{"compound": "polar o-HfO2 co-doped on the cation sublattice with Al (3.12%) and P (3.12%)", "system": "zero external stress, one Hf30AlPO64 SQS supercell, one domain, index 1 for the long axis and 3 for the polar axis, pointing along P relative to fluorite", "method": "LDA", "remark": "not checked against measurements; a more distorted form of the stress-free polar phase is lower", "C44 [GPa]": 83, "C55 [GPa]": 84, "C66 [GPa]": 121}
{"compound": "polar orthorhombic (Pca21) Hf0.5Zr0.5O2 with Sc on 6.25% of the cation sites and Cl on 3.12% of the anion sites", "system": "stress-free, one quasi-random Hf15Zr15Sc2O62Cl2 cell, single domain, axis 1 the long one and 3 along the polarization as counted from fluorite", "method": "r2SCAN+rVV10", "remark": "not checked against measurements", "C44 [GPa]": 86, "C55 [GPa]": 88, "C66 [GPa]": 124}
{"compound": "polar o-Hf0.5Zr0.5O2 co-doped on the cation sublattice with Ba (6.25%) and Nb (12.5%)", "system": "zero external stress, one Hf13Zr13Nb4Ba2O64 SQS supercell, one domain, index 1 for the long axis and 3 for the polar axis, pointing along P relative to fluorite", "method": "PBEsol", "remark": "not checked against measurements", "C44 [GPa]": 79, "C55 [GPa]": 73, "C66 [GPa]": 100}
{"compound": "polar orthorhombic (Pca21) HfO2 with Ho on 6.25% of the cation sites and compensating vacancies on 1.56% of the O sites", "system": "zero external stress, one Hf30Ho2O63 SQS supercell, one domain, index 1 for the long axis and 3 for the polar axis, pointing along P relative to fluorite", "method": "r2SCAN", "remark": "not checked against measurements", "C44 [GPa]": 90, "C55 [GPa]": 81, "C66 [GPa]": 121}